Simulation summary

ordered Hf₀.₅Zr₀.₅O₂ in P-4m2, no. 115, neutral Zr-on-Hf antisite, 24-atom cell, from the pure elements by PBEsol (remark: doubtful: it includes the strain energy of another functional's geometry) → formation energy 0.19 eV
ordered W₀.₅Mo₀.₅ in Imma, no. 74, neutral W vacancy defect, 36-atom cell, W-rich by r²SCAN → formation energy 3.27 eV
Hf₄CN₂ in Cmme, no. 67, neutral N vacancy defect (site 2 of 2), 28-atom cell, from the pure elements by PET-MAD-S 1.6 (machine-learned potential) → formation energy 3.91 eV
NbP in I4₁md, no. 109, neutral Nb vacancy defect, 36-atom cell, P-rich by r²SCAN (remark: doubtful) → formation energy 2.48 eV